Computed values

When the reaction MoF4* → MoF3* + F* on Mo(110) is calculated with rev-vdW-DF2 (remark: this method puts whole depositions too far uphill), the ΔE of reaction with adsorbates at infinite separation is -0.10 eV.
We ran rev-vdW-DF2//r²SCAN+rVV10 on the reaction [C6H5N]H* + SiH(NMe2)3 → [C6H5N]SiH(NMe2)2* + HNMe2 (SiH(NMe2)3 = tris(dimethylamino)silane) at a full inhibitor layer of aniline (bound by aniline → C6H6N* + ½ H2; 1.9 per nm²) on bare Ru(0001) (1.57 nm² cell) (remark: not checked against measurements; other bonds change too) and found that its reaction energy with the products still adsorbed, referenced to the separated reactants is -1.89 eV and its reaction energy between isolated reactants and isolated products is -1.49 eV.